anosovite-type tantalum(V) nitride, Y(Ta) center, 4c site, 6 N neighbors at an average distance of 2.08 Å, Δμ_Y = -3.49 eV and Δμ_Ta = -1.68 eV relative to the pure elements by r²SCAN with HSE06 band edges (remark: a lower state may be missing; not checked against measurements) → formation energy E_f of the defect with charge -2 for a Fermi level at the top of the valence band 5.14 eV